Calculated properties

r2SCAN+rVV10 predicts that DyCrSe3 [Pnma] has an elongation ratio of the Wulff shape of 1.12, a flatness of the equilibrium crystal habit of 1.38, an area fraction of the dominant facet family in the Wulff shape of 20 %, a weighted surface energy γ̄ (Wulff shape) of 0.73 J/m2, a nanoparticle formation energy (size 5 nm) of -1.360 eV per atom and a Wadell sphericity of the Wulff polyhedron of 0.90.
r2SCAN+rVV10 predicts that Sc5Si2Sb2 [Cmce] has an elongation ratio of the Wulff shape of 1.01, a flatness of the equilibrium crystal habit of 1.385, an area fraction of the dominant facet family in the Wulff shape of 36 %, a weighted surface energy γ̄ (Wulff shape) of 1.21 J/m2, a nanoparticle formation energy (size 5 nm) of -0.784 eV per atom and a Wadell sphericity of the Wulff polyhedron of 0.90.